Calculated properties

AlNbO4 (aluminum niobate) (Cmcm) was studied in HSE06 hybrid DFT, where its mean atomic volume equals 11.8 Å³/atom.
Cd4HgS4Te (Imm2) was studied in DFT (PBEsol), where its bulk modulus K equals 56 GPa.
ordered Ga0.5Al0.5N (Cm) (under biaxial strain of +0.75% in the (100) plane) was studied in DFT (PBEsol), where its mean atomic volume equals 11.0 Å³/atom.
MgGa2SnN4 (Amm2) was studied in vdW-DF (remark: doubtful: it includes the strain energy of another functional's geometry), where its ΔE vs. I-42m order equals 55.96 meV per atom.
Al4CuGdGe2 (R-3m) was studied in PET-OMat-S (machine-learned potential), where its mean atomic volume equals 19.3 Å³/atom.
CdKNaS4Sn (I-4) (I-4-type order, 33% pairs of dissimilar atoms) was studied in DFT (PBEsol), where its volumetric mass density equals 3.303 g/cm^3, its mean NN distance equals 2.520 Å, its a equals 7.003 Å and its unit cell dimension c equals 25.92 Å.
TiVO4 (I41md) (+2% uniaxial strain along [100], other dimensions held) was studied in MACE-MPA-0 (machine-learned potential), where its E(ε) − E(0) equals 3.770 meV per atom and its stress along the uniaxial loading direction (positive for tension) equals 5.008 GPa.
Within LDA+U, ordered Zr0.5Ti0.5O2 (I41md) (at 9 gigapascals) is found to have a hole conductivity effective mass (directional harmonic mean) of 1.914 m0.
Within r2SCAN meta-GGA, Ti5Mo4Co (P4/mmm) is found to have an a of 3.113 Å, a unit cell dimension c of 15.71 Å, a volumetric mass density of 7.438 g/cm^3 and a mean NN distance of 2.692 Å.
Within PET-OMAD-S (machine-learned potential), AgCuSe4SiZn (I-4) is found to have a stiffness matrix element C44 of 31.76 GPa, a Hill-averaged Poisson ratio of 0.345, a longitudinal wave velocity of the polycrystalline aggregate of 4.212 km s⁻¹, a v_t (polycrystal) of 2.050 km s⁻¹ and a Θ_D (elastic) of 244.3 K.
Within PET-MAD-S 1.6 (machine-learned potential), In7Sn5 (Pmm2) (remark: doubtful: it relaxed to a cell whose proportions differ from the given one's by over 8%) is found to have a mean atomic volume of 26.5 Å³/atom.
Within DFT (PBEsol), AlCo2Sn (I4/mmm) is found to have a calculated bandgap of 0.00 eV.
Within WC, Ti4RuCo4Ni (P4/mmm) is found to have a density of states within about 0.2 eV of the Fermi energy of 0.956 states/eV per atom.
Within HSE06 hybrid DFT, GaBr2 (gallium dibromide) (Cm) is found to have a calculated smallest direct gap of 3.862 eV.
Within PET-OMat-S (machine-learned potential), L10 titanium aluminide is found to have a mean atomic volume of 16.2 Å³/atom.
Within r2SCAN meta-GGA, Au5BiSn4 (P3m1) is found to have a formation energy of 0.02 eV per atom.
Within DFT (PBEsol), HgNa2SSe3Sn (Cm) is found to have an a of 7.849 Å, a b-axis lattice constant of 8.262 Å, a unit cell dimension c of 6.927 Å, a volumetric mass density of 4.937 g/cm^3, a mean NN distance of 2.612 Å and a lattice angle β of the conventional cell of 108.2 degrees.
Within DFT-LDA, Ge2H12B2N2 (P21/c) (at 1 GPa) is found to have a CBM effective mass of 0.61 m0.
Within vdW-DF-cx, VSe5 (Cmcm) (no spin) (remark: doubtful: it includes the strain energy of another functional's geometry) is found to have a relative energy vs. FM start of 82.70 meV per V atom.
AgGe2Nb (P4/nmm) was studied in HSE06 hybrid DFT (remark: without LO-TO splitting), where its top zone-centre optical mode equals 258 cm-1.
Within HSE06 hybrid DFT, Br4ClGe2IK2 (Pm) (remark: doubtful) is found to have a CBM effective mass of 0.35 m0.
Within HSE06 hybrid DFT, UPt2Sn (P63/mmc) (+1.6% biaxial strain in the (0001) plane) is found to have a density of states within about 0.2 eV of the Fermi energy of 0.532 states/eV per atom, a spin polarization ratio near the Fermi energy of -1.32 % and a max. atomic spin moment m_s of 1.943 μ_B.
Within r2SCAN+D3(BJ), γ-selenium dioxide (under biaxial strain of -2% in the (001) plane) is found to have a hole conductivity effective mass (directional harmonic mean) of 2.406 m0, an E(ε) − E(0) of 4.007 meV per atom and a ⟨σ_∥⟩ (tension positive) of -2.052 GPa.
Within DFT (PBEsol), AlAs4B2In (I-42m) (remark: doubtful: the gap is so narrow that the bands may be inverted) is found to have a hole conductivity effective mass (directional harmonic mean) of 0.150 m0.